Calculated properties

Calculations on Cr4O5(OH)3 (Cm) with r2SCAN+U yield a density of 4.59 g/cm^3 and a total density of states (TDOS) at E_F of 0.038 per eV per atom.